compound, symmetry, case, theory, remark, result, observed
VCr3B2, Fmm2, [001] axis strained uniaxially by +1.6%, HSE06, -, average DOS within approximately ±0.2 eV of the Fermi level 0.518 states/eV per atom; strain energy 3.456 meV per atom; axial stress under uniaxial loading (tensile positive) 4.326 GPa, -
ordered Cs0.5K0.5AsO2, C2, at the lattice parameters of CsKSb2O4, r2SCAN+D3(BJ), -, average ε∞ 2.962; mean long-wavelength refractive index 1.721, -
Hf2GeSb3, P-4m2, -, PBEsol, doubtful, free-carrier plasma energy in the c direction 2.215 eV; ρ0 × λ (∥ c) 49.62 10⁻¹⁶ Ω m², -
In5Al2As5Bi2, R3m, -, r2SCAN, -, ρ 5.719 g/cm^3; average nearest-neighbor distance 2.606 Å; a-axis length 4.363 Å; unit cell dimension c 75.07 Å; avg. NN distance at the Bi site (4 neighbors) 2.799 Å, -
Zr6Ti4ZnAg, I4/mmm, -, HISS, -, average DOS within approximately ±0.4 eV of the Fermi level 0.793 states/eV per atom, -
ZrNbRuC, P-6m2, -, PBEsol, -, V/N 14.3 Å³ per atom, -
Na2CdI4, Cmmm, -, r2SCAN, without LO-TO splitting, highest Γ-point phonon frequency 167 1/cm, -
CoNiCd2, P4/mmm, -, optB88-vdW, -, V/N 15.0 Å³ per atom, -
aluminum monoselenide (AlSe), R-3m, -, HSE06+D3(BJ), -, lowest optical-branch frequency at the BZ center (negative for an imaginary mode) 66.33 1/cm, -
SbRh3, Pm-3m, -, BEEF-vdW, -, calculated bandgap 0.00 eV, -
ordered Cd0.5Mg0.5S0.5Se0.5, R3m, -, r2SCAN, without LO-TO splitting, highest Γ-point phonon frequency 365 1/cm, -
HfSn3Zr4N2, Fmmm, -, mBEEF, -, average DOS within approximately ±0.2 eV of the Fermi level 0.661 states/eV per atom, -
CuGe2Sb2As, Cm, -, optB88-vdW, doubtful: it includes the strain energy of another functional's geometry, ΔE_mix vs. Imm2 CuGe2As3 and Imm2 CuGe2Sb3 -5.419 meV per atom, -
ordered W2Al0.75Ga0.25, Immm, -, PET-MAD-S 1.6 (machine-learned potential), -, enthalpy of formation 0.01 eV per atom, -
zinc-blende ZnTe, -, [111] axis strained uniaxially by +1%, PBEsol, -, "lowest optical-branch frequency at the BZ center (negative for an imaginary mode) 178.1 1/cm; mean phonon thermal conductivity κph at a temperature of 300 K 21.48 W/(m K); lattice thermal conductivity perpendicular to the c axis at 300 K 21.41 W/(m K); c-axis κ_lat at 300 K 21.62 W/(m K); mean phonon thermal conductivity κph at 300 K, excluding phonon-isotope scattering 22.61 W/(m K)", "unstrained ZnTe (F-43m): thermal conductivity = 0.18 W/(cm K), or 18 W/(m K) (300 K, lattice part)"
Zr3FeRh2, P4/mmm, -, r2SCAN, -, magnetic moment per atom 0.20 μB per atom, -